Simulation summary

| Crystal | Space group | System | Theory | Result |
|---|---|---|---|---|
| CaInAl2As | P3m1 | (11-20) surface, 4.4 Å film | PBE | E_vac − E_CBM 3.58 eV |
| NaMnP | P4/nmm, tetragonal | (100) surface plane, 3.8 Å film | LDA | work function Φ 2.67 eV |